zirconium at the Σ7 (321)[-111] symmetric tilt grain boundary in body-centered cubic molybdenum, one solute atom per 0.93 nm² | DFT (r2SCAN) (remark: only its sign was checked against measurements) | Rice-Wang strengthening energy per solute atom (positive = strengthening, negative = embrittling), solute in its most stable site on either fracture surface: -0.09 eV | ΔW_sep per unit area with the solute on its preferred fracture surface, at the most stable site: -0.02 J/m²
Zn at the (10-13)[1-210] symmetric tilt grain boundary in hcp Ru, one solute atom per 0.67 nm² | DFT (r2SCAN) (remark: only its sign was checked against measurements; the host has moments that may be an artifact) | solute-induced change in the work of separation per solute atom in the Rice-Wang model, solute staying where cleavage leaves it (negative = embrittling): -0.96 eV | Δ(2γ_int), solute left at its as-cleaved site: -0.23 J/m²
O at the Σ9 (114)[1-10] symmetric tilt grain boundary in fcc Cu, one solute atom per 1.08 nm² | DFT (PBEsol) (remark: only its sign in r2SCAN was checked against measurements) | solute-induced change in the work of separation per solute atom in the Rice-Wang model, solute staying where cleavage leaves it (negative = embrittling): -1.44 eV
Sn at the coincidence interface of Cu(111) with Ta-terminated WC-type TaN(0001), one solute atom per 0.66 nm², matched at 4:3 surface cells, rotated by 30°, TaN strained by -0.6% and -0.6% | DFT (PBEsol) (remark: the same calculation in r2SCAN missed its lab check; an idealized interface, with no sites tried inside the TaN; the conductor would break within itself first) | Rice-Wang ΔW_sep per solute, solute retained on the cleaved Cu surface (< 0 embrittling): -1.37 eV
Cu substituting for Si at the (112)[1-10] symmetric tilt grain boundary in C11b WSi2, one solute atom per 0.82 nm² | DFT (PBEsol) (remark: not checked against measurements) | Rice-Wang strengthening energy per solute atom (positive = strengthening, negative = embrittling), solute in its most stable site on either fracture surface: 0.66 eV
interstitial C at the coincidence interface of tetragonal MoSi2(110) with Ti-terminated TiN(111), one solute atom per 0.71 nm², matched at 4:9 surface cells, rotated by 0.1°, TiN strained by 0.9% and 0.6% | DFT (r2SCAN) (remark: this method missed its lab check; an idealized interface, with no sites tried inside the TiN; the conductor would break within itself first) | Rice-Wang change in work of separation per solute atom, solute on the TiN fracture surface (negative if embrittling): -0.76 eV | change in Griffith work of interfacial separation due to the solute, per unit area, solute on the TiN free surface after cleavage: -0.17 J/m²
Ta segregated at the Σ5 (310)[001] symmetric tilt grain boundary in fcc Rh, one solute atom per 0.91 nm² | RPBE (remark: only its sign in r2SCAN was checked against measurements) | Rice-Wang strengthening energy per solute atom (positive = strengthening, negative = embrittling), solute in its most stable site on either fracture surface: -0.15 eV
S_Al at the Σ5 (310)[001] STGB of CsCl-type NiAl, one solute atom per 0.78 nm² | DFT (r2SCAN) (remark: not checked against measurements; a lower, rearranged form isn't counted; the host has moments that may be an artifact) | Rice-Wang strengthening energy per solute atom (positive = strengthening, negative = embrittling), solute in its most stable site on either fracture surface: -1.58 eV | ΔW_sep per unit area with the solute on its preferred fracture surface, at the most stable site: -0.33 J/m² | free-surface segregation energy ΔE_seg^FS in NiAl, relative to the solute on a substitutional bulk site, for the most stable site on either fracture surface (negative = segregation favored): -3.25 eV
S solute at the Σ9(221)[1-10] STGB in fcc Ir, one solute atom per 0.89 nm² | RPBE (remark: only its sign in r2SCAN was checked against measurements) | solute-induced change in the work of separation per solute atom in the Rice-Wang model, solute staying where cleavage leaves it (negative = embrittling): -2.33 eV
Cl substituting for Rh at the Σ3 (111)[1-10] symmetric tilt grain boundary in RhAl with the CsCl structure, one solute atom per 0.61 nm² | RPBE (remark: not checked against measurements; a lower, rearranged form isn't counted; the fracture surfaces are metastable) | Rice-Wang strengthening energy per solute atom (positive = strengthening, negative = embrittling), solute in its most stable site on either fracture surface: -3.79 eV
RhAl(110) / SiO2(0001) α-quartz (O-terminated) coincidence interface containing interstitial C, one solute atom per 1.25 nm², matched at 10:6 surface cells, rotated by 0°, SiO2 strained by 0.9% and -1.1% | DFT (PBEsol) (remark: the same calculation in r2SCAN missed its lab check; an idealized interface, with no sites tried inside the SiO2; the partner has distorted; the conductor would break within itself first; the fracture surfaces are metastable; the bare oxygen-rich face may have a lower form) | Rice-Wang change in work of separation per solute atom, solute on the RhAl fracture surface (negative if embrittling): 0.25 eV
interstitial O at the Σ5 (310)[001] symmetric tilt grain boundary in θ-CuAl2, one solute atom per 0.91 nm² | DFT (r2SCAN) (remark: not checked against measurements) | solute-induced change in the work of separation per solute atom in the Rice-Wang model, solute staying where cleavage leaves it (negative = embrittling): 0.00 eV | Δ(2γ_int), solute left at its as-cleaved site: 0.00 J/m² | E_FS^seg (interstitial site in bulk CuAl2, solute unmoved by the cleavage, negative = binding): -0.18 eV